{"compound": "the aqueous cleavage of the Ge-H bond of GeH3-H by HF2⁻ with NH4⁺", "system": "3 further explicit waters, etchant at 1 mol/L, its parts already together, direct path with no adduct", "method": "r2SCAN-D4/SMD//B3LYP-D4", "remark": "this method missed its lab check; the change with temperature is unreliable; ωB97M-V's barriers for Ge and SiGe are far above those from measured etch rates", "log10 k (Eyring, per bond, k in s⁻¹, 80 °C, 1 M preassociated etchant)": -5.3}
{"compound": "fluorinated monoclinic HfO2(-111), with 18.3 F per nm², after adding 6.1 HF per nm²", "system": "one impact of a neutral 25 eV Ar atom, incident along the normal, on a line that passes 1.12 Å from H 2.2 Å below the top and 0.58 Å from O 2.9 Å below the top, slab at 0 K, depths below the host's highest atom, negative above it", "method": "r2SCAN molecular dynamics", "remark": "one trajectory, not a mean", "instantaneous separation r between the projectile and its nearest neighbour at 307.7 fs [Å]": 3.51}
{"compound": "(OH + H)/Si(100)-(2×1) (one pair per dimer, all OH on one side of the row)", "system": "Cl atom (bonded to Si of the surface) of reacted SnCl4 (split into Cl3Sn (on Si) and Cl (on Si)), adsorption density 0.85 nm⁻²", "method": "PBEsol ΔSCF on r2SCAN+rVV10 geometries", "remark": "not checked against measurements; the surface is metastable, as it has a lower form; other products may be lower", "ΔBE(Cl 2p3/2) vs. Cl bonded to Sn in SnCl₄(g) [eV]": -2.60}
{"compound": "normal spinel Al₂MgO₄", "system": "K at an interstitial site, using elemental reference phases for the atomic chemical potentials", "method": "r2SCAN with HSE06 band edges", "remark": "a lower state may be missing; not checked against measurements", "defect formation energy with E_F halfway between the VBM and CBM [eV]": 5.64, "defect charge state q (E_F at midgap) [e]": 1}
{"compound": "a-GaZnO (Ga:Zn = 5:1)", "system": "O atom (bonded to 3 Ga; 3.39 Å from the defect) at an O vacancy holding two H (charge 0; as two H on metals; the missing O was bonded to 3 Ga; nearest metals Ga at 1.9 Å, Ga at 2.1 Å, Ga at 2.6 Å, Ga at 3.0 Å and Ga at 3.4 Å)", "method": "HSE06 on r2SCAN geometries", "remark": "such values missed their lab check; a learned potential made the glass", "¹⁷O quadrupole coupling constant (C_Q) [MHz]": 2.45}
{"compound": "O on N's site with added H near the interface of Al2O3 on GaN(0001)", "system": "4.1 Å into the GaN from its (0001) gallium-face interface with Al₂O₃ (interface 1)", "method": "HSE06", "remark": "one site in one model; one charge is only metastable; the passivant doesn't stay bonded at the defect; its depth differs with its charge; this method missed its lab check", "thermodynamic charge-state transition energy (+2/+1) from the valence band top of GaN [eV]": 3.93}
{"compound": "adsorbate-free Pt (111) facet", "system": "C atom (in C11H10Co2O5; bonded to O and Co; C-O 1.14 Å, C-Co 1.75 Å) of the adsorbed product of the step CCTBA → CO* + C11H10Co2O5* (CCTBA dissociates at its Co-C bond), adsorption density 0.94 nm⁻²", "method": "PBEsol ΔSCF on r2SCAN+rVV10 geometries", "remark": "not checked against measurements; the program warned about the relaxation's electronic state; the product may have lower forms", "core-level C 1s binding-energy shift (relative to C bonded to O and Co in gaseous CCTBA, a mean over 6 such atoms, after adding the adsorbate-free surface's work function) [eV]": -1.61}
{"compound": "orthorhombic (Pca2_1) ZrO₂(001) ferroelectric capacitor with W(110) electrodes at zero bias", "system": "8 cation planes thick, bcc W strained to fit the film, abrupt single-domain model, polarization counted from cubic fluorite, with 1/2 O added for each outermost cation at its top interface, polarized away from the top interface", "method": "PBEsol on r2SCAN+rVV10 geometries", "remark": "not checked against measurements", "ΔΦ_Bn (top interface, vs. stoichiometric interface) [eV]": -0.07}
{"compound": "*AlH(CH₃)₂ → *Al(CH₃)₂ + *H on Ni₂Al₃(10-11) (Al-terminated)", "method": "r2SCAN+rVV10//rev-vdW-DF2", "remark": "the same calculation in rev-vdW-DF2 missed its lab check", "E_TS − E_IS, with the adsorbed reactant as initial state [eV]": 0.51, "apparent activation barrier, referenced to the gas-phase reactant [eV]": -1.43}
{"compound": "OH-terminated α-cristobalite SiO₂(101) with 4.9 single Si-OH groups per nm²", "system": "band of the Si-O stretch of OH bonded to Si (mixed with the bend of OH bonded to Si; motion of the slab's own bonds; 6 modes per cell) at the reacting site before the step O-SiMe3* + Si2Cl6 → O-Si(SiCl3)Cl2* + SiMe3Cl (earlier: SiMe3(NMe2) binds at O-H and loses NMe2 as HNMe2; SiCl3 = trichlorosilyl), simulation cell of 1.6 nm²", "method": "GGA-PBEsol", "mean bond distance of the stretching bonds [Å]": 1.641}
{"compound": "adsorbate-free Mo (110) facet", "system": "C atom (bonded to 2 C and Co, and to Mo of the surface) of intact adsorbed dicobalt hexacarbonyl tert-butylacetylene, adsorption density 0.65 nm⁻²", "method": "r2SCAN ΔSCF on r2SCAN+rVV10 geometries", "remark": "not checked against measurements; partly dissociated, with a bond stretched by over 18%", "core-level C 1s binding-energy shift (relative to C bonded to 2 C and 2 Co in gaseous CCTBA, after adding the adsorbate-free surface's work function) [eV]": -2.31, "initial-state part of the C 1s shift (relative to C bonded to 2 C and 2 Co in gaseous CCTBA, after adding the adsorbate-free surface's work function) [eV]": 0.07, "final-state (screening) part of the C 1s shift (relative to C bonded to 2 C and 2 Co in gaseous CCTBA, after adding the adsorbate-free surface's work function) [eV]": -2.38}
{"compound": "In-Ga-Zn oxide (amorphous, 2:3:1 metal atomic ratio)", "system": "In atom (bonded to 5 O; to 6 O without the defect; 2.54 Å from the defect) at an O vacancy (charge +2; the missing O was bonded to 1 In, 2 Ga and 1 Zn; nearest metals Zn at 2.2 Å, Ga at 2.3 Å, Ga at 2.3 Å, In at 2.5 Å and Ga at 3.3 Å)", "method": "r²SCAN", "remark": "not checked against measurements; a learned potential made the glass; includes a lasting rearrangement of the glass; without the cell's charged background, about 0.2 eV higher per unit of positive charge; with the core hole its sign may differ", "ΔE_B(In 1s, initial state) with respect to the pristine-film In average [eV]": 0.16, "initial-state In 1s core-level shift (CLS) from the same atom's binding energy in the pristine structure [eV]": 0.40}
{"compound": "hexagonal La2O3", "space_group": "P-3m1", "system": "Zn on La's site, charge +2, spin 3/2, about C3v symmetry, nucleus: La with 7 O at 2.35 to 2.80 Å, 2.77 Å from the atom with the most spin, mean of 6 alike", "method": "HSE06", "remark": "a lower, rearranged state exists; the ground state is unsure", "∫(ρ↑ − ρ↓) dV over the atom's Voronoi cell [electrons]": -0.005, "d-orbital spin population in the atom's PAW sphere [electrons]": -0.003}
{"compound": "gaseous Ru(CO)3(thf)", "system": "name: tricarbonyl(tetrahydrofuran)ruthenium", "method": "binary-encounter-Bethe (BEB) theory on G0W0 levels//ωB97X-D3(BJ)", "remark": "not checked against measurements", "electron-impact total ionization cross section (TICS) at 8 eV [Å²]": 0.212, "electron-impact total ionization cross section (TICS) at 10 eV [Å²]": 1.30, "electron-impact total ionization cross section (TICS) at 12 eV [Å²]": 2.49, "electron-impact total ionization cross section (TICS) at 15 eV [Å²]": 4.61, "electron-impact total ionization cross section (TICS) at 20 eV [Å²]": 10.2, "electron-impact total ionization cross section (TICS) at 30 eV [Å²]": 18.8}
{"compound": "a free-standing (110) film of 10 cation layers cut from zinc blende (F-43m) GaN", "system": "indexed on a 4.5 × 4.5 × 4.5 Å cell, 2×2 cell, with 3 H2O taken up on each face per 57 Å² cell", "method": "r2SCAN on r2SCAN+rVV10 geometries", "remark": "not checked against measurements; sensitive to the arrangement of H", "vacuum-level difference ΔE_vac between the two sides (absolute value) [eV]": 0.00}
{"compound": "C-type Y₂O₃", "system": "Fe substitutional on Y, charge +1, spin 2, on the Y site with 6 O at a mean 2.28 Å, about Ci symmetry, nucleus: O with 1 Fe at 2.24 Å and 3 Y at 2.24 to 2.29 Å, 2.24 Å from the atom with the most spin, mean of 2 alike", "method": "HSE06", "integrated p spin density inside the atomic PAW sphere [electrons]": 0.095}
{"compound": "In DB (neighbors: 2 P, 1 O) near the Al₂O₃/InP(001) interface (In-terminated InP)", "system": "0.5 Å into the InP from interface 1, the upper cation-terminated (001) face of InP against Al2O3, total charge -1, reaction: In-H + H in a bond of the channel → bare In + H2", "method": "r²SCAN", "remark": "one path at one site in one model; the bonds that change differ from those named; only H's modes are counted, with one too many at the saddle; not checked against measurements", "ΔZPE of the forward barrier for H [eV]": -0.112, "zero-point energy contribution to the forward reaction barrier for deuterium [eV]": -0.080, "ΔZPE‡_rev (H) [eV]": -0.056, "ΔZPE of the reverse barrier with deuterium [eV]": -0.040, "ZPE correction to the reaction energy (H) [eV]": -0.056, "zero-point vibrational energy (ZPVE) correction to the energy of reaction, deuterium case [eV]": -0.040}
{"compound": "amorphous In2O3", "system": "one H2 molecule", "method": "transition-state theory on r2SCAN+rVV10", "remark": "not checked against measurements; a learned potential made the glass; for the intact gas, which may also react with the glass; uncertain by an order of magnitude or more; a real film may be far more permeable; in some cells a lower path may be missing, or the barrier is only a lower bound for its path", "median log10 gas permeability over 5 cells (mol·m⁻¹·s⁻¹·Pa⁻¹, dilute limit, 25 °C)": -50.0, "median log10 gas permeability over 5 cells (mol·m⁻¹·s⁻¹·Pa⁻¹, dilute limit, 200 °C)": -36.6, "median log10 gas permeability over 5 cells (mol·m⁻¹·s⁻¹·Pa⁻¹, dilute limit, 400 °C)": -29.8}
{"compound": "the reaction Cu(hfac)(cod)(g) + 21/4 N2O(g) → Cu(s) + cod(g) + 5/4 CF4(g) + 7/2 CO2(g) + 1/4 CO(g) + 21/4 N2(g) + HF(g)", "system": "cod: 1,5-cyclooctadiene, hfac: hexafluoroacetylacetonate", "method": "rev-vdW-DF2", "remark": "this method missed its lab check, putting depositions too far uphill", "ΔE_el for the reaction [eV]": -13.18, "reaction free energy at 200 °C with each gas at 1 bar [eV]": -17.87, "reaction free energy at 300 °C with each gas at 1 bar [eV]": -18.76, "reaction free energy at 400 °C with each gas at 1 bar [eV]": -19.65}
{"compound": "MoS₂", "system": "struck Mo lattice atom, 2H polytype, 6-fold S-coordinated, 150-atom supercell at 0 K, r2SCAN+rVV10 lattice constants, recoil along [-0.32 1 -0.68 -0.47], 16° from the nearest bond direction, impact parameter 0.7 Å to the S atom 2.3 Å ahead, single trajectory at a 22.6 eV recoil", "method": "r2SCAN molecular dynamics", "PKA kinetic energy at t = 6.38 fs [eV]": 20.04, "PKA kinetic energy at t = 10 fs [eV]": 16.28, "PKA kinetic energy at t = 14.11 fs [eV]": 11.06, "PKA kinetic energy at t = 20.18 fs [eV]": 6.24, "PKA kinetic energy at t = 30.93 fs [eV]": 4.65, "PKA kinetic energy at t = 45.97 fs [eV]": 4.73}
{"compound": "ordered Ga₀.₇₅Al₀.₂₅P", "space_group": "P-43m", "system": "As substitutional on Al, alloy with ordered site occupancies", "method": "HSE06", "charge-state transition level (2+/1+) referenced to the VBM [eV]": 0.94, "charge-state transition level (2+/1+) under the CBM [eV]": 1.35, "charge-state transition level (1+/0) referenced to the VBM [eV]": 1.36, "charge-state transition level (1+/0) under the CBM [eV]": 0.93}
{"compound": "aqueous TaO(OH)₂-OTaO(OH)₂ + H₃PO₄ reaction (Ta–O cleavage, Ta₂O₅ cluster model)", "system": "2 additional explicit waters, etchant concentration 1 mol/L, via initial coordination of the entering group to the metal", "method": "ωB97M-V/SMD//B3LYP-D4", "remark": "this method missed its lab check; the change with temperature is unreliable; a lower path may exist; the metal has fewer neighbors than in many solids, so may react far more easily than its film; the metal may hold too few waters; ωB97M-V's barriers on metals are below measured ones; forms with a further bridge, which can be much lower, were left out", "Gibbs free energy barrier at 80 °C (largest rise from the reactants or any preceding minimum) [kJ/mol]": 69.5, "log₁₀(k_TST/s⁻¹) per bond (80 °C, [etchant] = 1 M)": 2.6, "Gibbs free energy barrier at 160 °C (largest rise from the reactants or any preceding minimum) [kJ/mol]": 69.8, "log₁₀(k_TST/s⁻¹) per bond (160 °C, [etchant] = 1 M)": 4.5}
{"compound": "Au", "space_group": "Fm-3m", "system": "free-standing 1.19 nm thick (111) film, 5 atomic layers, with 6.8 N atoms/nm² adsorbed in an ordered layer on the top face", "method": "RPBE on rescaled r2SCAN geometries", "remark": "not checked against measurements", "[E(slab + n N) − E(slab) − (n/2) E(N₂)]/n without ZPE [eV]": 2.92}
{"compound": "amorphous Si3N4 with 4.3 NH2 and 4.3 NH per nm²", "system": "etch step (*N)SiF3 + HF(g) + HF(g) → *NH + HF(g) + SiF4(g) (HF breaking the last Si-N back bond, with a second HF as the proton's relay; once the site has reacted with 2 HF), at a site where one Si atom starts bonded to F at 1.58, F at 1.58, F at 1.58, N at 1.67 Å, 1.16 nm² cell", "method": "HSE06-D3(BJ)//r2SCAN+rVV10", "remark": "not checked against measurements; a proton is already shared or passed in the adsorbed state; one patch of a glass that a learned potential made; one site of one small amorphous model; the surface is metastable, as it has a lower form", "pre-reaction coadsorption energy of both molecules, negative when bound [eV]": -1.62}